Simulation summary

At the r2SCAN+rVV10 level, tetragonal Ir2MoO7 (P42/mmc) shows a density of 7.85 g/cm³, an energy above competing phases of 249 meV/atom, a cohesive energy of 5.29 eV/atom and a states at Fermi level of 0.39 per eV per atom.
At the DFT-r2SCAN level, triclinic BaCsF22H6NSi2 (P1) shows a calculated band gap of 4.7 eV.
At the DFT-r2SCAN level, the (11-20) surface of MgBe3SiP4 (P63mc) shows a surface energy of 0.8 J/m².
According to r2SCAN+U, CuCo3O4 (P-3m1) has a net moment of 0.2 μB per atom.